Simulation summary

Formula  Space group  System  Functional  Result
L12 Fe3Pt  Pm-3m  at 6 GPa  PBE  calculated band gap Eg 0.00 eV
cubic CdRbCl3  -  -  PBE  ν (Hill average) 0.311; polycrystalline longitudinal sound velocity 3.744 km s⁻¹; transverse elastic wave velocity in the polycrystal 1.960 km s⁻¹; Debye characteristic temperature from elastic data 211.9 K
MnCoNi2  Pmm2  -  PBEsol  atomic volume 10.6 Å³/atom
HgCd3Mg2Te6  Cm  ε_biax = +1% in the (100) plane  MACE-MPA-0 (machine-learned potential)  atomic volume 36.4 Å³/atom